Simulation summary

Within r²SCAN+rVV10, a free-standing (010) film of 6 cation layers cut from polar orthorhombic (Pca21) HfO2 (polar axis c, 2×1 cell, bare, doped with 1 Al for Hf and 1 interstitial H per 53 Å² cell, dopants in the outermost cation layer at the face with the higher vacuum level before doping) (remark: not checked against measurements) is found to have a mean effective coordination number of Al of 4.8, a mean bond length of Al of 1.841 Å, a mean Bader charge of Al of 2.50 e, a shortest distance from Al to H of 2.49 Å and a mean change in the bond vectors far from the dopants of 0.01 Å.